Ca$_{5}$N$_{2}$Se$_{2}$ (space group C2/m)
functional: r²SCAN
root-mean-square displacement of Ca along one axis at 298 K: 0.107 Å
root-mean-square displacement of N along one axis at 298 K: 0.099 Å
root-mean-square displacement of Se along one axis at 298 K: 0.097 Å

chalcopyrite CdGeAs$_{2}$
functional: r2SCAN+rVV10
root-mean-square displacement of Cd along one axis at 298 K: 0.129 Å
root-mean-square displacement of Ge along one axis at 298 K: 0.097 Å
root-mean-square displacement of As along one axis at 298 K: 0.103 Å

MnV3S8 (space group P63mc)
functional: r²SCAN
root-mean-square displacement of Mn along one axis at 298 K: 0.084 Å
root-mean-square displacement of V along one axis at 298 K: 0.090 Å
root-mean-square displacement of S along one axis at 298 K: 0.089 Å

Ca3SbN (space group Pm-3m)
functional: r²SCAN
root-mean-square displacement of Ca along one axis at 298 K: 0.095 Å
root-mean-square displacement of Sb along one axis at 298 K: 0.087 Å
root-mean-square displacement of N along one axis at 298 K: 0.079 Å